{"formula": "wurtzite AlN", "sg": "P63mc", "case": "Si on Al's site next to Si on Al's site, charge 0, C1 but nearly Cs symmetry, local vibrational mode: the highest of 2, mainly a stretch of N-Si", "xc": "PBEsol at r2SCAN's lattice", "remark": "may lie within the host's longitudinal optical band", "harmonic wavenumber [cm-1]": 893}
{"formula": "bare (110) surface of rutile GeO2", "case": "etch step NF3(g) → F (on 1 Ge) + NF2 (on 1 O) (NF3 breaking its N-F bond), 1.07 nm² surface cell", "xc": "r2SCAN+rVV10", "remark": "sensitive to the slab's thickness", "highest occupied level of the slab (before the step, relative to vacuum) [eV]": -8.28, "lowest unoccupied level of the slab (before the step, relative to vacuum) [eV]": -6.02, "change in the cell's outward dipole (at the transition state, from the surface before the step) [e Å]": 0.51}
{"formula": "C-type Y2O3", "case": "O(i)–Si(Y) complex, most stable configuration of each charge state", "xc": "HSE", "remark": "the pair may not be bound; not checked against measurements", "change in formation energy at a hydrostatic volume change of -1.5% (charge -3, Fermi level at the valence band top) [meV]": 141, "change in formation energy at a hydrostatic volume change of +1.5% (charge -3, Fermi level at the valence band top) [meV]": -148, "change in formation energy at -2% biaxial strain in the (001) plane in the most favourable orientation (charge -3, Fermi level at the valence band top) [meV]": 34, "change in formation energy at +2% biaxial strain in the (001) plane in the most favourable orientation (charge -3, Fermi level at the valence band top) [meV]": -489, "change in formation energy at -1% strain under uniaxial stress along [110] in the most favourable orientation (charge -3, Fermi level at the valence band top) [meV]": -46, "change in formation energy at +1% strain under uniaxial stress along [110] in the most favourable orientation (charge -3, Fermi level at the valence band top) [meV]": -143}
{"formula": "HCl-covered tetragonal SrTiO3(001), TiO2-terminated, at 0.8 HCl per nm², starting from the bare surface", "case": "1.21 nm² surface cell", "xc": "r2SCAN+rVV10", "mean Bader charge before the modification (surface Ti bonded to 1 Cl of the added atoms) [e]": 2.29, "mean Bader charge after the modification (surface Ti bonded to 1 Cl of the added atoms) [e]": 2.31, "mean length of the intact back bonds to O before the modification (surface Ti bonded to 1 Cl of the added atoms) [Å]": 1.929, "mean length of the intact back bonds to O after the modification (surface Ti bonded to 1 Cl of the added atoms) [Å]": 2.015}
{"formula": "diamond (C)", "case": "Be(C)–B(C) complex, charge -1, atom: B with 3 C at 1.53 Å and 1 Be at 2.02 Å, part of the defect", "xc": "PBEsol ΔSCF on r2SCAN geometries", "remark": "such values missed their lab check, which had only other elements; one k-point can split like atoms by about 0.3 eV; less sure, as charge may have moved towards the hole", "core-level B 1s binding-energy shift (relative to B on C's site at charge -1) [eV]": 1.39}
{"formula": "amorphous Ta2O5 with 4.7 OH per nm²", "case": "C atom (in C8H24N4Ta; bonded to 3 H and N; one of 8 alike) of the adsorbed product of the step O-H* + Ta(NMe2)5 → O-Ta(NMe2)4* + HNMe2, coverage 0.79 per nm²", "xc": "HSE06 ΔSCF on r2SCAN+rVV10 geometries", "remark": "not checked against measurements; one small patch, and a learned potential made the glass; the surface is metastable, as it has a lower form; the product may have lower forms", "core-level C 1s binding-energy shift (relative to C bonded to 3 H and N in gaseous Ta(NMe2)5) [eV]": -0.91}
{"formula": "amorphous Ga-Zn oxide (Ga:Zn = 2:1)", "case": "O atom (neighbours Ga at 1.97 Å (which has 4 O), Zn at 1.97 Å (4 O), Zn at 2.10 Å (4 O), Zn at 2.11 Å (4 O); 3.89 Å from the defect) at an O vacancy (charge 0; the missing O was bonded to 3 Ga; nearest metals Ga at 1.6 Å, Ga at 1.7 Å, Zn at 3.4 Å, Zn at 3.4 Å and Ga at 3.5 Å), 1 eV broadening, energy scale calibrated to ZnO's measured peak", "xc": "LAK with a full core hole on r2SCAN geometries", "remark": "not checked against measurements; a learned potential made the glass; includes a lasting rearrangement of the glass", "peak cross-section of the O K-edge absorption (1st of 3 peaks) [Mb]": 1.57, "peak cross-section of the O K-edge absorption (2nd of 3 peaks) [Mb]": 0.48, "peak cross-section of the O K-edge absorption (3rd of 3 peaks) [Mb]": 0.45}
{"formula": "zinc-blende GaAs", "sg": "F-43m", "case": "interstitial Ta, charge +2, spin 3/2, about Td symmetry, nucleus: As with 4 Ga at 2.48 to 2.54 Å and 1 Ta at 2.84 Å, 2.84 Å from the atom with the most spin, mean of 6 alike", "xc": "HSE", "remark": "the isotropic part lacks core polarization; in a test radical the isotropic part was over 25% off the all-electron value", "isotropic ⁷⁵As hyperfine coupling a [MHz]": -2.17, "axial ⁷⁵As hyperfine coupling b (A∥ = a + 2b) [MHz]": 12.4}
{"formula": "low quartz (SiO2)", "case": "Na(i)–Ge(Si) complex, charge 0, spin 1/2, about C1 symmetry, nucleus: Na with 6 O at 2.19 to 2.41 Å, part of the defect, 2.76 Å from the atom with the most spin", "xc": "DD-PBE0 on HSE06 geometries", "remark": "this charge is never the stable one", "quadrupole coupling eQVzz/h of ²³Na [MHz]": -3.78, "net spin on the atom (in its Voronoi cell) [electrons]": 0.001}
{"formula": "rock salt Al0.67Sc0.33N with C on 4.17% of the anion sites and O on 4.17% of the anion sites", "case": "stress-free, one quasi-random Al32Sc16C2N44O2 cell", "xc": "r2SCAN+rVV10", "effective coordination number of Al": 5.8, "mean bond length of Al [Å]": 2.064, "effective coordination number of Sc": 5.9, "mean bond length of Sc [Å]": 2.167, "effective coordination number of N": 5.8, "mean bond length of N [Å]": 2.094}
{"formula": "amorphous Al2O3 capacitor with W(110) electrodes and 6.2 excess O atoms per nm²", "case": "Al atom (bonded to 5 O at 1.81 to 1.94 Å; 2.3 Å from the defect's centre; 3.4 Å into the amorphous Al2O3 from the electrode's outer plane) at an O vacancy (3.8 Å into the amorphous Al2O3 from the electrode's outer plane) in a stack", "xc": "PBEsol ΔSCF on r2SCAN geometries", "remark": "atoms' shifts narrowly missed their lab check; one small model of the interface; the stack has a lower, rebuilt form; includes a wider rearrangement of the stack; a lower structure may be missing; a final state screened by an electron from the metal, up to 1 eV under the poorly screened one; the shift's zero is unsure by a few tenths of an eV; the frozen core made Al's shifts 12% off in test molecules", "core-level Al 2p binding-energy shift (relative to the mean line 3 to 5.5 Å from the metal in the amorphous Al2O3 without the defect) [eV]": 0.39, "initial-state part of the Al 2p shift (relative to the mean line 3 to 5.5 Å from the metal in the amorphous Al2O3 without the defect) [eV]": 0.87, "final-state (screening) part of the Al 2p shift (relative to the mean line 3 to 5.5 Å from the metal in the amorphous Al2O3 without the defect) [eV]": -0.48}
{"formula": "β-Si3N4", "sg": "P63/m", "case": "P on Si's site next to Ti on Si's site, charge -2, spin 1/2, about C1 symmetry, nucleus: Si with 4 N at 1.67 to 1.75 Å, 3.1 Å from the atom with the most spin", "xc": "PBEsol on HSE06 geometries", "net spin on the atom (in its Voronoi cell) [electrons]": 0.004}
{"formula": "unsupported 8-cation-layer (101) slab cleaved from ferroelectric o-Hf0.5Zr0.5O2 (Pca21)", "case": "polar axis c, Hf and Zr in alternate planes, with 1 × (O replaced by N on the positive face and H⁺ added on the negative face) per 37 Å² cell", "xc": "one-shot HSE06 on r2SCAN+rVV10 orbitals and geometries", "remark": "not checked against measurements; the bare film is only metastable; sensitive to the arrangement of H", "change in ionisation energy from the bare film (from the bulk band edge, mean of both faces) [eV]": -0.25}
{"formula": "the reaction H2O2* → OOH* + H* on Rh(111) precovered with 1.9 (MeCp) per nm²", "case": "1.57 nm² cell", "xc": "harmonic transition-state theory on rev-vdW-DF2", "remark": "this method missed its lab check on clean surfaces' barriers; any barrier to entering the layer is left out", "log10 of the reaction probability per collision from the gas (300 °C, if the layer doesn't block it)": -0.2}
{"formula": "amorphous indium gallium oxide with an atomic In:Ga ratio of 1:2", "case": "O atom (bonded to 2 In and 2 Ga at 2.00 to 2.28 Å), quenched structure 4, no defects", "xc": "r2SCAN with semicore states", "remark": "such values missed their lab check; a learned potential made the glass", "quadrupole coupling C_Q of ¹⁷O [MHz]": 2.76}
{"formula": "a shorted capacitor of wurtzite Al0.67Sc0.33N (0001) between Pt(111) electrodes", "case": "8 cation planes thick, ordered alloy with zigzag chains of the rarer cation, fcc Pt strained to fit the film, abrupt single-domain model, with W in place of the metal of the electrode's first plane at its top interface, polarized away from the top interface, at the interface that the polarization points away from", "xc": "r2SCAN+rVV10", "remark": "not checked against measurements", "areal density of contacts from the film's Sc to the electrode's W [per nm²]": 14.5, "shortest length of contacts from the film's Sc to the electrode's W [Å]": 2.71, "mean length of contacts from the film's Sc to the electrode's W [Å]": 3.20}
{"formula": "atomic I adsorbed on Ni-terminated δ-Ni2Si(100) (axes b < a < c) precovered with 5.7 CO per nm²", "case": "1.05 nm² cell", "xc": "optB88-vdW//rev-vdW-DF2", "remark": "the same calculation in rev-vdW-DF2 missed its lab check on clean surfaces; the layer rearranges into a higher form than its reference, and a lower one may exist", "adsorption energy (negative if bound) [eV]": -2.53, "change in adsorption energy from the clean surface (positive if weaker) [eV]": 0.53}
{"formula": "H diffusion along the coincidence interface of Ru(0001) with two sheets of graphene", "case": "coincidence lattice of 13:16 surface meshes, azimuthal rotation 13.9°, graphene strained by -1% and -1%", "xc": "r2SCAN+rVV10", "remark": "the same calculation in r2SCAN missed its lab check; an idealized interface", "energy of the substitutional H above the most stable state of H there [eV]": 1.04, "energy of the interstitial H above the most stable state of H there [eV]": 0.00}
{"formula": "BF3/monoclinic HfO2(001) adsorption system, bare surface", "case": "coverage 0.95 per nm², reacted: split into BF2 (on Hf and O) and F (on Hf), 1 B-F bond opened", "xc": "rev-vdW-DF2//r2SCAN+rVV10", "remark": "not checked against measurements; the surface is metastable, as it has a lower form; other products may be lower", "reactive adsorption energy from the gas (negative if exothermic) [eV]": -3.75}
{"formula": "a-InGaZnO (In:Ga:Zn = 5:1:6)", "case": "O atom (bonded to 1 In and 3 Zn; 3.39 Å from the defect) at interstitial H (charge +1; as a hydroxyl; nearest metals In at 2.6 Å, In at 2.7 Å, In at 2.7 Å, Zn at 2.9 Å and Ga at 2.9 Å)", "xc": "LAK on r2SCAN geometries", "remark": "such values missed their lab check; a learned potential made the glass; includes a lasting rearrangement of the glass; the sign means little, as η is near 1", "quadrupole coupling C_Q of ¹⁷O [MHz]": -2.03}
{"formula": "dissociation of TaI5* into TaI4* and I* on the Al-terminated Al3Ta(110) surface precovered with 17.2 Al atoms/nm²", "case": "surface cell area 1.4 nm²", "xc": "harmonic transition-state theory on rev-vdW-DF2", "remark": "this method missed its lab check on clean surfaces' barriers; may be too fast, as any rise to the separated fragments isn't counted", "log10 of the reaction probability per collision from the gas (300 °C)": 0.0}
{"formula": "second intermediate in the aqueous cleavage of the Si-N bond of Si(OSiH3)3-NHSiH3 (a cluster model of silicon oxynitride) by H2F3⁻", "case": "3 further explicit waters, etchant at 1 mol/L, associative path; at this point: adduct", "xc": "B3LYP-D4/C-PCM", "Si-N distance (bond to the leaving group) [Å]": 1.940, "Si-F distance (new bond) [Å]": 1.730, "angle between the new bond and the bond to the leaving group [degrees]": 179}
{"formula": "zinc-blende ZnS", "sg": "No. 216", "case": "migration of the Pd interstitial, path: the lowest for long-range travel, charge 0", "xc": "GGA-PBEsol", "remark": "not checked against measurements", "migration barrier [eV]": 0.46, "migration volume (positive if pressure raises the barrier) [Å³]": 4.4, "slope of the migration barrier with tensile biaxial strain in the (001) plane (minimum over orientations) [meV/%]": -19, "slope of the migration barrier with tensile biaxial strain in the (001) plane (maximum over orientations) [meV/%]": -13, "slope of the migration barrier with tensile strain under uniaxial stress along [110] (minimum over orientations) [meV/%]": -22, "slope of the migration barrier with tensile strain under uniaxial stress along [110] (maximum over orientations) [meV/%]": 8}
{"formula": "dissociation of adsorbed CH2CHCHC into adsorbed CHCHCHC and H on the Al/Ru-terminated RuAl(110) surface", "xc": "rev-vdW-DF2", "remark": "this method missed its lab check", "activation barrier from the adsorbed reactant [eV]": 0.33}